DFT results

| Formula | Symmetry | System | Theory | Result |
|---|---|---|---|---|
| FePd2Cu | P4/mmm | neutral oxygen interstitial (O_i), 32-atom supercell | PBEsol+DMFT | max. long-lived d moment (PM state) 2.797 μB; maximum instantaneous local moment of a d shell 2.935 μB |
| Mo2Co3Si4 | Imm2 | (010) face, 11.6 Å slab | PBEsol+DMFT | max. long-lived d moment (PM state) 0.164 μB; maximum instantaneous local moment of a d shell 1.823 μB; quasi-particle mass in units of the bare band mass 1.194 |